Computed values

Task: estimate the PBEsol result for a neutral Mg vacancy in MgSc5Pt4 (P4/mmm) (40-atom cell).
Answer: density of states within about 0.4 eV of the Fermi level 0.751 states/eV per atom

Q: What does LDA give for the point defect V_Ti[0] in tetragonal MgHfTi2C (P4/mmm) (30 atoms per supercell)?
A: The density of states within about 0.4 eV of the Fermi level is 0.750 states/eV per atom.

Q: What does r²SCAN give for Hg substituting for Zn in Sc6ZnIn (P4/mmm) (1 in 4)?
A: The density of states within about 0.4 eV of the Fermi level is 1.334 states/eV per atom.

Task: estimate the HSE06 result for HfZrAs2S2 (C2).
Answer: density of states within about 0.4 eV of the Fermi level 0.128 states/eV per atom